Computed values

Compound & Space group & System & Method & Remark & Closest Si···Si contact [Å] & Minimum Si–Sc nearest-neighbor distance [Å] & Closest Sc···Sc contact [Å] \\
\hline
ScSi & Cmcm & randomly placed Si vacancies, 6.2 per 100 lattice sites, or 12% of the Si sites, begun with parallel moments & DFT-PBEsol & from only two cells; relaxed without spin & 2.38 & 2.67 & 3.22 \\